Simulation summary

Crystal  Space group  Functional  Result
trigonal RuLiKBr6  P312, trigonal  r2SCAN+rVV10  in-plane (ab) electron effective mass 9.9 m_0; me* along c 11 m_0
monoclinic C6H8FeN8O2S2  C2/c, monoclinic  r2SCAN+rVV10  electron effective mass along [100] 8.5 m_0; electron effective mass me* along the b direction 8.8 m_0